DFT results

compound, theory, "photon energy of the first bright exciton, with its try's spin-orbit shift [eV]"
orthorhombic PrBO3, "derived from HSE06, and from the Bethe-Salpeter equation (on r2SCAN's bands, from G0W0's gap), with any spin-orbit correction", 6.79